r²SCAN predicts that a (112̄0)-oriented PtSeTe surface (space group #156) (11.8 Å thick) (remark: doubtful: it includes the strain energy of another functional's geometry) has a surface energy of 0.89 J/m^2.

PET-OMat-S (machine-learned potential) predicts that a (100)-oriented WMo surface (space group #65) (9.4 Å thick) has a surface energy of 3.53 J/m^2.

GGA-PBE gives a (100)-oriented ZrTiGe₂Si₂ surface (space group #5) (4.4 Å thick) (remark: doubtful: it includes the strain energy of another functional's geometry) a surface energy of 1.25 J/m^2.

DFT-LDA gives a (010)-oriented InSc₂N₃ surface (space group #71) (6.8 Å thick) a surface energy of 1.27 J/m^2.

r²SCAN gives a (112̄0)-oriented Pb₂SSe surface (space group #166) (10.6 Å thick) (remark: doubtful: it includes the strain energy of another functional's geometry) a surface energy of 0.51 J/m^2.

DFT-LDA gives a (001)-oriented B27 TiSi surface (7.5 Å thick) a surface energy of 2.87 J/m^2.

GGA-PBEsol predicts that a (100)-oriented HfCoNiSi₂ surface (space group #129) (5.5 Å thick) has a surface energy of 2.69 J/m^2.

SevenNet-0 (machine-learned potential) gives the (10-10) surface of Ni2In3 (space group P-3m1) (3.8 Å film) a surface energy of 0.98 J/m^2.

DFT-LDA predicts that a (100)-oriented LiBiSeTe surface (space group #31) (8.9 Å thick) (remark: doubtful: it includes the strain energy of another functional's geometry) has a surface energy of 0.35 J/m^2.

GGA-PBE gives a (110)-oriented WMoGeSi₃ surface (space group #99) (9.2 Å thick) a surface energy of 2.03 J/m^2.

PET-MAD-S 1.6 (machine-learned potential) predicts that a (112̄0)-oriented CoAlO₃ surface (space group #148) (9.6 Å thick) has a surface energy of 2.30 J/m^2.

GGA-PBEsol gives a (001)-oriented Fe₂CoO₃ surface (space group #139) (12.6 Å thick) a surface energy of 0.56 J/m^2.

GGA-PBE gives a (100)-oriented SnO₂ surface (space group #137) (7.2 Å thick) a surface energy of 0.83 J/m^2.

GGA-PBEsol gives the (11-20) surface of AgCrS2 (space group R3m) (3.5 Å film) a surface energy of 0.53 J/m^2.

GGA-PBE predicts that a (112̄0)-oriented rhombohedral LiNbO₃ surface (space group #161) (10.1 Å thick) (remark: doubtful: it includes the strain energy of another functional's geometry) has a surface energy of 0.91 J/m^2.

In the lab, SiO2 (phase not stated) shows a mean surface energy of 0.307 J/m² (silica). r2SCAN+rVV10 gives a (001)-oriented rutile-type SiO₂ surface (12.1 Å thick) (remark: doubtful: it includes the strain energy of another functional's geometry) a surface energy of 3.22 J/m^2.